crystal & space group & system & theory & result \\
\hline
Ti8C3N2 & C2/m & (111) surface & r2SCAN & WF 3.41 eV \\
Ag2CdSnSe2S2 & C2 & Ge on S's site & the study of a defect (r2SCAN+rVV10, against HSE06's band edges) & defect formation enthalpy at mid-gap E$_{F}$ under the growth conditions most favourable to the defect 2.65 eV \\
Pb$_{2}$ZrSe$_{4}$ & Pbam, #55 & - & r2SCAN+rVV10 & bulk modulus B$_{0}$ 35 GPa \\
GdCuAl$_{4}$ & Cmcm, #63 & - & r2SCAN & largest atom-resolved magnetic moment 7.13 μ_B; net magnetization 0.00 T; absolute value of the spin polarization at E$_{F}$ 0.00 %; magnetic energy difference ΔE = E$_{other}$ − E$_{FM}$ (lowest-energy other order) -22 meV per magnetic atom \\